First-principles data

Q: What does r2SCAN meta-GGA give for CuNi$_{2}$C$_{2}$ (P$\bar{3}$m1)?
A: The ΔE$_{f}$ is 0.1 eV/atom.

Q: What does r²SCAN+U give for MnV2F6 (P42/mnm)?
A: The incompressibility is 103 GPa.

Task: estimate the r2SCAN meta-GGA result for Al$_{6}$MoTi (Cmmm).
Answer: volume 15 Å3/atom

Q: What does r2SCAN meta-GGA give for VPdSe$_{4}$ (R$\bar{3}$m)?
A: The ρ$_{calc}$ is 5.74 g/cm³, the decomposition energy ΔE$_{d}$ (compound minus competing phases) is 48 meV atom⁻¹, the cohesive energy (E$_{coh}$) is 3.69 eV/atom and the DOS at the Fermi level is 0.25 per eV per atom.

Q: What does r2SCAN meta-GGA give for the (101) surface of NbRuCa$_{2}$O$_{7}$ (Ima2) (remark: may be polar)?
A: The γ$_{surf}$ is 1.1 J m⁻².

Task: estimate the r²SCAN+rVV10 result for Sn$_{2}$Bi$_{2}$O$_{5}$ (P2$_{1}$).
Answer: total magnetic moment per atom 0.0 μB/atom

Task: estimate the HSE06 hybrid DFT result for V$_{13}$BaO$_{18}$ (R$\bar{3}$).
Answer: highest magnetic moment on any atom 1.98 Bohr magnetons and magnetization 0.00 T

Q: What does HSE06 hybrid DFT give for Ho$_{2}$S$_{3}$O$_{12}$ (P2/c) (remark: 4f levels left out)?
A: The calculated smallest direct gap is 7.14 eV.

Task: estimate the DFT (PBEsol) result for Fe$_{2}$CsP$_{4}$ (I4/mmm).
Answer: shear modulus G 61 GPa and Young's modulus 151 GPa

Task: estimate the r2SCAN meta-GGA result for CuNi$_{2}$Si$_{2}$ (Pmc2$_{1}$).
Answer: ρ$_{calc}$ 6.71 g/cm³, decomposition energy ΔE$_{d}$ (compound minus competing phases) 27 meV atom⁻¹, cohesive energy (E$_{coh}$) 4.86 eV/atom and DOS at the Fermi level 0.30 per eV per atom

Q: What does r2SCAN meta-GGA give for the (001) surface of Na$_{3}$AgSn$_{2}$O$_{2}$H$_{2}$F$_{10}$ (P1)?
A: The γ$_{surf}$ is 0.3 J m⁻².

Q: What does r2SCAN meta-GGA give for CsBH4 (F-43m)?
A: The ΔE$_{f}$ is -0.5 eV/atom.
As measured, CsBH4 (Fm-3m) has a formation enthalpy of -264 kJ/mol, or -0.456 eV/atom (298 K).

Task: estimate the r2SCAN meta-GGA result for GaFe (P6$_{3}$/mmc).
Answer: ΔE$_{f}$ -0.1 eV/atom

Task: estimate the HSE06, with r²SCAN's spin-orbit correction result for InAl2As3 (Imm2) (light: lamp, lifetime: 1, gap: HSE06, bands: semilocal).
Answer: calculated bandgap of the PV cell absorber 1.82 eV

Q: What does r2SCAN meta-GGA give for the (110) surface of Ga$_{4}$As$_{3}$N (P$\bar{4}$3m)?
A: The γ$_{surf}$ is 0.5 J m⁻².

Task: estimate the the RPA on the volume (on r²SCAN's orbitals) result for Al3O5H (C2/c).
Answer: V$_{RPA}$ 7.87 Å3/atom